- monoclinic HfO2 (space group P21/c), Sc on Hf's site, charge 0, spin 1/2, about C1 symmetry, nucleus: O with 3 Hf at 2.03 to 2.16 Å, 2.77 Å from the atom with the most spin: HSE06 (remark: a lower, rearranged state exists) PAW-sphere p spin population of the atom 0.046 electrons
- m-zirconia, Mg on the Zr site, charge -1, spin 1/2, about C1 symmetry, nucleus: O with 2 Zr at 1.99 to 2.02 Å and 1 Mg at 2.14 Å, 2.76 Å from the atom with the most spin: HSE06 (remark: this charge is never the stable one) PAW-sphere p spin population of the atom 0.019 electrons
- rutile tin dioxide, N on the O site, charge +1, spin 1, about Cs symmetry, nucleus: N with 3 Sn at 2.14 to 2.43 Å, part of the defect and with the most spin: HSE06 (remark: this charge is never the stable one) PAW-sphere p spin population of the atom 1.091 electrons
- alpha-quartz SiO2 (space group P3221), Mg on Si's site next to interstitial F, charge -2, spin 1/2, about C1 symmetry, nucleus: O with 1 Si at 1.67 Å and 1 Mg at 2.19 Å, part of the defect and with the most spin: HSE06 PAW-sphere p spin population of the atom 0.697 electrons
- gallium nitride, Ni interstitial, charge +1, spin 1/2, about Cs symmetry, nucleus: N with 4 Ga at 1.94 to 2.07 Å and 1 Ni at 1.98 Å, 1.98 Å from the atom with the most spin, mean of 2 alike: HSE06 PAW-sphere p spin population of the atom 0.015 electrons
- β-gallium oxide (space group C2/m, monoclinic), C on the O site, charge +3, spin 1/2, on the O site with 3 Ga at a mean 1.91 Å, about C1 symmetry, nucleus: O with 1 C at 1.40 Å and 2 Ga at 1.95 to 2.04 Å, 1.4 Å from the atom with the most spin: HSE06 (remark: this charge is never the stable one) PAW-sphere p spin population of the atom 0.065 electrons
- IGZO (space group P2/m, monoclinic), oxygen–gallium divacancy (V_O–V_Ga), Ga and Zn ordered in rows, charge 0, spin 1/2, on the O site with 2 Ga and 2 Zn at a mean 1.99 Å, about C1 symmetry, nucleus: O with 3 In at 2.10 to 2.11 Å, 3.1 Å from the atom with the most spin: HSE06 PAW-sphere p spin population of the atom 0.023 electrons
- hexagonal germanium dioxide, H–vacancy complex (Hᵢ–V_O), charge 0, spin 1/2, about C1 symmetry, nucleus: O with 2 Ge at 1.72 to 1.81 Å, 1.81 Å from the atom with the most spin: HSE06 (remark: this charge is never the stable one) PAW-sphere p spin population of the atom 0.054 electrons
- zinc oxide, As on the O site, charge +1, spin 1, about C1 symmetry, nucleus: O with 4 Zn at 1.93 to 2.00 Å, 3.26 Å from the atom with the most spin, mean of 3 alike: HSE06 PAW-sphere p spin population of the atom 0.045 electrons
- Si2N2O (space group Cmc21), F on O's site next to a vacancy of Si, charge -2, spin 1/2, about C1 symmetry, nucleus: N with 3 Si at 1.72 to 1.76 Å, 2.63 Å from the atom with the most spin: HSE06 PAW-sphere p spin population of the atom 0.034 electrons
- aluminum nitride, As on the Al site, charge -3, spin 1/2, about C1 symmetry, nucleus: N with 4 Al at 1.86 to 1.94 Å, 3.17 Å from the atom with the most spin: HSE06 (remark: this charge is never the stable one) PAW-sphere p spin population of the atom 0.023 electrons
- beta-silicon nitride, Pt on the Si site, charge -3, spin 1/2, about C1 symmetry, nucleus: N with 3 Si at 1.70 to 1.82 Å, 3.02 Å from the atom with the most spin: HSE06 PAW-sphere p spin population of the atom 0.006 electrons